{"compound": "a 6-layer stack of WS2 in AbA BcB AbA CaC BcB CaC stacking", "system": "sites lettered from the bottom, anions in capitals", "method": "r²SCAN+rVV10", "remark": "not checked against measurements", "mean electrostatic potential at layer 5's atoms minus layer 4's (from the bottom) [mV]": 54.5, "electron transfer upward from layer 4 to layer 5 [×10¹² cm⁻²]": -1.71, "mean electrostatic potential at layer 6's atoms minus layer 5's (from the bottom) [mV]": -60.4, "electron transfer upward from layer 5 to layer 6 [×10¹² cm⁻²]": 1.72}